Calculated properties

We ran r2SCAN+rVV10 on rhombohedral TiSi6(BH4)4F24 in R3 and found that its atomic volume is 12.8 Å³/atom.
We ran r²SCAN on rhombohedral InGaO3 in R3m and found that its bulk modulus is 197 GPa.
When cubic Nb3Ir2SnO in Fd-3m is calculated with r²SCAN, the atomic volume is 15.4 Å³/atom.
When orthorhombic Pd16Se3 in C222 is calculated with r²SCAN, the ⟨γ⟩_Wulff is 0.75 J m-2, the fractional area of the dominant set of symmetry-equivalent faces on the Wulff polyhedron is 51 %, the flatness of the Wulff construction is 2.59, the elongation ratio of the Wulff shape is 1.02, the degree of sphericity of the equilibrium crystal habit is 0.80 and the formation energy at a particle size of 5 nm is 0.031 eV atom⁻¹.